Computed values

1. phenacite-type Ge3N4, -3% (10-10) biaxial strain, out-of-plane dimension fixed: DFT (PBEsol) energy relative to the unstrained cell 32.90 meV/atom, mean in-plane stress, positive in tension -15.04 GPa